DFT results

| Formula | Space group | Case | Functional | Remark | Result | observed |
|---|---|---|---|---|---|---|
| antiperovskite Ca$_{3}$SnO | - | ε$_{biax}$ = +1.5% in the (001) plane | optB86b-vdW | - | computed VBM–CBM gap 0.0 eV | - |
| HgBa2Ca2Cu3O8 | P4/mmm | +0.75% biaxial strain in the (100) plane | DFT-PBEsol | - | lattice parameter c 16.08 Å; mass density 6.101 g cm⁻³; mean nearest-neighbor separation 2.101 Å; shortest Ba–neighbor distance in the first coordination shell 2.721 Å; d$_{max}$ from Ba to its first coordination shell 2.889 Å; strain along the (100) plane normal -0.467 % | unstrained HgBa2Ca2Cu3O8 (P4/mmm): a = 3.85, c = 15.784 Å (oxygen content 8+δ) |
| zinc-blende ZnSe | - | - | r²SCAN+D3(BJ) | - | computed VBM–CBM gap 1.9 eV | band gap 2.58 eV (sphalerite, at Γ) |
| monoclinic Mn$_{3}$Al$_{2}$VO$_{8}$ | C2/m | - | PBE+U | - | maximum atom-resolved spin moment 4.580 μB | - |
| tetragonal ZnSnO$_{2}$ | P4/nmm | at a pressure of 16 GPa | rev-vdW-DF2 | doubtful: the gap is so narrow that the bands may be inverted | m$_{e}$* 0.38 m_e | - |
| moganite (SiO2) | C2/c | - | DFT-r2SCAN | - | computed VBM–CBM gap 6.6 eV | SiO2 (amorphous, fused silica): band gap 9.0 eV (298 K) |
| hexagonal thallium gallium ditelluride | P-6m2 | - | PBE+D3 | - | DOS near E$_{F}$ (about ±0.2 eV) 0.098 states/eV per atom | - |
| monoclinic ordered Mg$_{0.5}$Zn$_{0.5}$S | Cm | ε$_{biax}$ = +2.4% in the (001) plane | MACE-MPA-0 (machine-learned potential) | - | strain energy E$_{s}$ 8.411 meV atom⁻¹; mean in-plane stress (negative in compression) 2.511 GPa | - |
| Ge2S3Se | Imm2 | - | MACE-MPA-0 (machine-learned potential) | - | volume per atom 21 Å³/atom | - |
| orthorhombic AsSb | Cmc2$_{1}$ | - | rev-vdW-DF2 | doubtful | DOS near E$_{F}$ (about ±0.2 eV) 0.101 states/eV per atom | - |
| CdI2-type hafnium(IV) selenide | - | - | optB88-vdW | - | volume per atom 26 Å³/atom | - |
| monoclinic GeCSe$_{4}$ | Cc | - | r²SCANh | - | computed VBM–CBM gap 2.0 eV | - |
| cubic ordered Mg$_{0.5}$Zn$_{0.5}$ | Pm-3m | at a pressure of 2.5 GPa | PET-MAD-S 1.6 (machine-learned potential) | - | volume per atom 17 Å³/atom | - |
| monoclinic Ge$_{3}$Si$_{8}$C | Cm | -3% [100] uniaxial strain | LDA+SOC | - | DOS near E$_{F}$ (about ±0.4 eV) 0.089 states/eV per atom | - |
| tetragonal K$_{2}$BiNbO$_{6}$ | P4/mmm | at a pressure of 10 GPa | revPBE | - | volume per atom 14 Å³/atom | - |
| InAlN2 | P3m1 | - | DFT-PBE | - | computed VBM–CBM gap 0.6 eV | Al0.5In0.5N (alloy, wurtzite, P63mc): optical gap 2.56 eV (film, sputtered on sapphire, degenerate n-type 10^20-10^21 cm-3, Burstein-Moss shifted) |